Computed values

formula; symmetry; case; method; remark; result
perovskite phase of CaZrO3; -; orthorhombic Pnma, zero stress; HSE06 on r2SCAN+rVV10 geometries; not checked against measurements; theoretical band gap 5.68 eV
splitting of Mo(CO)3* into co-products Mo(CO)2* and CO* on the (111) face of molybdenum; -; -; harmonic transition-state theory on r2SCAN+rVV10//rev-vdW-DF2; the same calculation in rev-vdW-DF2 missed its lab check on barriers; "log10 k_f(200 °C) in s⁻¹ 11.6; log10 k_f(300 °C) in s⁻¹ 11.5; log10 k_f(400 °C) in s⁻¹ 11.4; log10 k_b (s⁻¹ per site, unit coverages) at 300 °C 11.6"
TiN(111), with a full layer of NH in the places of the next N versus amorphous SiO2 with 4.1 OH per nm²; -; "initial uptake of HfCl4 after the inhibitor (dimethylamino)trimethylsilane (100 Pa; a full layer wherever it stays), P_prec = 10 Pa"; transition-state theory on rev-vdW-DF2//r2SCAN+rVV10 (no better than guessing on published processes); "this method missed its lab check on sticking probabilities; first steps on ideal surfaces, not a film's selectivity; one patch of a glass that a learned potential made; the slab has a lower form; this approach missed its lab check on selectivity; uptake on SiO2 may be too high"; "log10 of the uptake rate on NH-covered TiN over that on SiO2 (150 °C) 16.5; log10 of the uptake rate on NH-covered TiN over that on SiO2 (250 °C) 14.3"
wurtzite AlN; P6_3mc, hexagonal; boron–lithium defect pair (B_Al–Li_Al), lowest-energy structure taken separately for each charge; HSE06; not checked against measurements; "trap level E_t − E_v (-1/0) 1.16 eV; rate of change with pressure of E_T − E_V for the (0/-1) level 0 meV/GPa; linear pressure coefficient of E_CBM − ε(0/-1) 44 meV/GPa"